Calculated properties

| compound | symmetry | functional | remark | result | lab value |
|---|---|---|---|---|---|
| chalcopyrite zinc silicon arsenide | - | r2SCAN meta-GGA | - | ratio of bulk to shear moduli (K/G) 1.58; speed of longitudinal sound waves 5.49 km/s; S-wave velocity V$_S$ 3.22 km/s; average acoustic velocity 3.57 km/s; Debye characteristic temperature 382 K; minimum lattice thermal conductivity 0.86 W m⁻¹ K⁻¹ | Debye temperature = 347 K (chalcopyrite, calorimetric, 0 K value, low-temperature specific heat) |
| Cd2ClF3 | Cmcm | r2SCAN meta-GGA | - | mean atomic volume 17.2 A^3/atom | - |
| K$_2$SeI$_6$ | I4/m | r2SCAN+rVV10 | - | in-plane (ab) hole effective mass 0.71 m_0 | - |
| Y$_2$FePt$_4$Ge$_3$ | P-4m2 | HSE06 hybrid DFT | - | calculated energy band gap 0.00 eV | - |
| Pb$_2$MgCl$_6$ | P4$_2$/mnm | r2SCAN+rVV10 | - | VB1–VB2 splitting 0.10 eV | - |
| Rb$_2$NbF$_6$ | P-3m1 | GW (G₀W₀@r2SCAN) | - | calculated energy band gap 4.35 eV | - |
| FeNi9Al2 | P4/mmm | r2SCAN meta-GGA | - | occupation n_3d per Fe atom 6.6; DOS-weighted average of E − E$_F$ over occupied Fe 3d states -3.66 eV; occupation n_3d per Ni atom 8.8; DOS-weighted average of E − E$_F$ over occupied Ni 3d states -2.20 eV; occupation n_3p per Al atom 2.5; DOS-weighted average of E − E$_F$ over occupied Al 3p states -4.37 eV | - |
| Ti2CrPt | P4/mmm | r2SCAN meta-GGA | - | d ln M/d ln V 5.38; hydrostatic bulk modulus 170 GPa | - |
| Y4PdAg | F-43m | r2SCAN meta-GGA | - | average net Bader charge per Y atom 1.17 e; average net Bader charge per Pd atom -2.53 e; average net Bader charge per Ag atom -1.73 e | - |
| Cu$_2$BeSiTe$_4$ | I-42m | r2SCAN+rVV10 | - | average net Bader charge per Cu atom 0.18 e; average net Bader charge per Be atom 1.53 e; average net Bader charge per Si atom 0.77 e; average net Bader charge per Te atom -0.67 e | - |
| Rb$_2$CaUS$_4$ | P2/m | HSE06 hybrid DFT | - | calculated minimum direct band gap 2.62 eV | - |
| rock-salt LaSe | Fm-3m | r2SCAN+rVV10 | - | CIELAB lightness L* 58; CIELAB red-green coordinate a* 1; CIELAB b* 13; C* 13 | - |
| CaIr$_3$Ge$_2$ | P6/mmm | r2SCAN meta-GGA | - | Ca 3d partial density of states at the Fermi level per eV per Ca atom 0.14; Ir 5d partial density of states at the Fermi level per eV per Ir atom 0.48; Ge 4s partial density of states at the Fermi level per eV per Ge atom 0.045; Ge 4p partial density of states at the Fermi level per eV per Ge atom 0.25 | - |
| BaPdCu$_2$Ga$_4$ | R-3m | r2SCAN meta-GGA | - | spectral reflectance R(λ) at 450 nm 45 %; spectral reflectance R(λ) at 550 nm 54 %; spectral reflectance R(λ) at 633 nm 58 %; spectral reflectance R(λ) at 650 nm 59 % | - |
| CaMg$_2$Rh | Pnma | r2SCAN meta-GGA | metallic, and in good metals electrons carry most of the heat | electronic thermal conductivity from the Wiedemann–Franz law at 300 K 37 W m⁻¹ K⁻¹; ratio of bulk to shear moduli (K/G) 2.27; speed of longitudinal sound waves 4.97 km/s; S-wave velocity V$_S$ 2.62 km/s; average acoustic velocity 2.92 km/s; Debye characteristic temperature 312 K; minimum lattice thermal conductivity 0.73 W m⁻¹ K⁻¹ | - |
| CoNi$_2$Pt | Pmm2 | r2SCAN meta-GGA | - | Co–Ni nearest-neighbor distance 2.39 Å; Ni–Ni nearest-neighbor distance 2.52 Å; Ni–Pt nearest-neighbor distance 2.57 Å | - |